First-principles data

At the r²SCAN with HSE06 band edges level, silicon replacing gallium (Si(Ga)) in calcium gallium selenide (CaGa2Se4) [Fddd] (32h position, fractional coordinates 0.12, 0.26, 0.75, optimal growth conditions for forming this defect) (remark: further charges may be stable) shows a defect formation enthalpy with the Fermi energy at midgap of 0.38 eV.

According to r²SCAN with HSE06 band edges, a copper-on-calcium antisite defect (Cu(Ca)) in calcium copper sulfide (CaCu2S2) [P-3m1] (under the most favorable growth conditions for the defect) has a defect formation enthalpy with the Fermi energy at midgap of -0.03 eV.

At the r²SCAN+rVV10 with HSE06 band edges level, iodine replacing tellurium (I(Te)) in barium telluride (BaTe2) [I4/mcm] (under the most favorable growth conditions for the defect) shows a defect formation enthalpy with the Fermi energy at midgap of 1.23 eV.

At the r²SCAN+rVV10 with HSE06 band edges level, F on O's site in SrBi2O4 [C2/m] (site 4i at 0.33 0 0.58, in the growth that favours it most) shows a defect formation enthalpy with the Fermi energy at midgap of 0.08 eV.